MgCu6O8 [Fm-3m, no. 225]; r2SCAN; copper electric field gradient (Vzz): 2.00 ×10²¹ V/m²; Cu-site field-gradient asymmetry parameter: 0.18; Cu quadrupolar coupling constant CQ (absolute value): 10.6 MHz; Cu NQR frequency ν_NQR (highest line): 5.35 MHz; magnesium electric field gradient (Vzz): 0.28 ×10²¹ V/m²; Mg-site field-gradient asymmetry parameter: 0.35
Ta2MoO6 [P42/mnm]; r2SCAN+U; Mo quadrupolar coupling constant CQ (absolute value): 4.70 MHz; Mo NQR frequency ν_NQR (highest line): 1.40 MHz